First-principles data

DFT-r2SCAN run on orthorhombic Ga₄Pt₅Y₂ (Fmmm) finished: Drude plasma energy ħΩ_p = 4.05 eV, root mean square (RMS) electron velocity on the Fermi surface = 5.39 ×10⁵ m/s, figure of merit ρ_0λ = 17.5 ×10⁻¹⁶ Ω m², lowest plasma frequency ω_p = 2.51 eV, maximum Drude plasma frequency = 5.98 eV, figure of merit ρλ along the optimal transport axis = 8.98 ×10⁻¹⁶ Ω m²
DFT-r2SCAN run on orthorhombic B₄V₂Zr (Immm) finished: Drude plasma energy ħΩ_p = 3.10 eV, root mean square (RMS) electron velocity on the Fermi surface = 4.39 ×10⁵ m/s, figure of merit ρ_0λ = 24.0 ×10⁻¹⁶ Ω m², lowest plasma frequency ω_p = 2.88 eV, maximum Drude plasma frequency = 3.41 eV, figure of merit ρλ along the optimal transport axis = 19.4 ×10⁻¹⁶ Ω m²